Calculated properties

optB88-vdW//rev-vdW-DF2 run on O* on Rh(211) with 16.9 pre-adsorbed O* per nm², 1.07 nm² cell (remark: the same calculation in rev-vdW-DF2 missed its lab check on clean surfaces; the surface itself rearranges; an adsorbed state may be short-lived; the layer has a lower arrangement that the search missed; may include a further rebuilding of the surface; the layer is metastable) finished: formation energy referenced to gas-phase H2O and H2 = 1.28 eV, adsorption energy penalty vs. the clean surface (positive = weaker binding) = 1.25 eV
rev-vdW-DF2 run on cyclo-C(CHCH2)CHCHCHCH adsorbed on Co(0001) (remark: this method missed its lab check) finished: formation energy referenced to gas-phase CH4 and H2 = 5.85 eV
DD-PBE0 run on O_i defect in amorphous In-Ga oxide, cation ratio In:Ga = 3:1, at a site where it rests at charge 0 as a peroxide ion, with O bonded to In at 2.11 Å, In at 2.13 Å, and O bonded to In at 2.12 Å, Ga at 2.14 Å, Fermi level at the conduction band minimum, against ½O2 (remark: a learned potential made the glass; not checked against measurements, and a related check on crystals missed; one site in one model) finished: E_form, charge state -2 = -0.82 eV
DFT-HSE06 run on V_O defect in the interface region of a-Al2O3 on a-SiO2, 1.4 Å into the amorphous SiO2 from interface 2, at a site bonded to 1 Al + 1 Si, Fermi level at the VBM of amorphous Al2O3, against O2 molecules (remark: one site in one model; not checked against measurements) finished: E_form(q = +2) = -0.74 eV
RPBE//rev-vdW-DF2 run on CH3CH2CH2CH2 on Al-terminated gamma-TiAl(110) (remark: the same calculation in rev-vdW-DF2 missed its lab check) finished: formation energy referenced to gas-phase CH4 and H2 = 3.40 eV
rev-vdW-DF2 run on CH3CHCH* on Si-terminated NiSi2(111) (remark: this method missed its lab check) finished: formation energy referenced to gas-phase CH4 and H2 = 2.35 eV
rev-vdW-DF2 run on CH2CHCH2O adsorbed on the Cu (111) facet (remark: this method missed its lab check) finished: ΔE_form with CH4, H2O and H2 gases as the energy reference = 3.39 eV
rev-vdW-DF2 run on SiH2SiH2 on Si-terminated hexagonal MoSi2(10-11) (remark: this method missed its lab check; some starts fell apart, so it may be short-lived) finished: formation energy referenced to gas-phase SiH4 and H2 = -1.29 eV